orthorhombic YF3 in Pnma, Ca on Y's site by DD-RSH-CAM (remark: further charges may be stable) → spectral width of the emission at T = 300 K (e⁻ capture, initial q = 0) 0.85 eV
CdGaPS in R3m, S vacancy, under the most favorable growth conditions for the defect by r²SCAN with HSE06 band edges → energy of defect formation with the Fermi level at the gap centre 0.80 eV
Sm3Au3Bi4 in I-43d, self-trapped electron by r²SCAN+rVV10 (remark: no self-trapped carrier was found) → EST 0.00 eV
calcium carbide in I4/mmm, Si replacing C, under the most favorable growth conditions for the defect by r²SCAN with HSE06 band edges (remark: further charges may be stable) → energy of defect formation with the Fermi level at the gap centre -0.47 eV
strontium yttrium oxide in Fd-3m, interstitial Sr, under the most favorable growth conditions for the defect by r²SCAN with HSE06 band edges (remark: further charges may be stable) → ΔEf(q = +2) with the Fermi energy at the VBM -5.68 eV
MnIr4 in I4/m, (110) surface, ending in half a plane of Mn over Ir by DFT-r2SCAN → work function φ 4.3 eV
Ba(OH)₂·H₂O in Pmc2₁, (1 2 0) surface, terminated by H over H and Ba, from the bulk band edges by DFT-HSE06 → electron affinity χ -0.2 eV
C12H16CaK2N12O16 in C2/m, (11-1) surface, ending in H over O, from the bulk band edges by r²SCAN+rVV10 → electron affinity χ 1.8 eV